Simulation summary

* SrGeSF (R-3m): r2SCAN+rVV10 bulk modulus 58 GPa
* Ag6Ge4Si6P12S (I-43m): r2SCAN meta-GGA bulk modulus 76 GPa